With HSE06 on r2SCAN geometries, we obtain for a Zn atom (bonded to 4 O; to 3 O without the defect; 3.98 Å from the defect) at an O vacancy (charge 0; the missing O was bonded to 1 Ga and 3 Zn; nearest metals Zn at 1.6 Å, Ga at 1.6 Å, Zn at 2.4 Å, Zn at 2.4 Å and Ga at 3.2 Å) in amorphous Ga-Zn mixed oxide with a molar Ga-to-Zn ratio of 1:5 (remark: such values missed their lab check; a learned potential made the glass) a ⁶⁷Zn quadrupole coupling constant (C_Q) of -41.9 MHz.